We ran r2SCAN+rVV10 on a free-standing (111) film of 6 cation layers cut from cubic (fluorite, Fm-3m) CeO2 (1×2 cell, bare, doped with 1 Zr for Ce per 102 Å² cell, dopants in the middle layers) (remark: not checked against measurements) and found that its mean effective coordination number (ECoN) of Zr is 8.0, its average bond length around zirconium is 2.255 Å, its average net Bader charge per Zr atom is 2.71 e and its change in bond vectors far from the dopant atoms (mean) is 0.01 Å.